Simulation summary

SnCoFeMn [F-43m] by LDA => near-Fermi-level density of states (DOS, window half-width ≈ 0.2 eV) 0.871 states/eV per atom, Fermi velocity averaged over the Fermi surface 1.504 10⁵ m/s, spin polarization ratio near the Fermi energy 67.35 %, largest local magnetic moment (spin contribution) 2.741 μB
cubic double perovskite strontium chromium rhenium oxide, ε_biax = +2.4% in the (110) plane by GGA-PBEsol (remark: doubtful) => volume per atom 11.8 Å^3/atom
GeSiO4 [I-4], uniaxial strain ∥ [100]: -3%, transverse dimensions constant by PBE0@PBE => calculated bandgap 7.31 eV
SnSiGe2 [R3m], ε_biax = +1% in the (0001) plane by GGA-PBE => volume per atom 26.2 Å^3/atom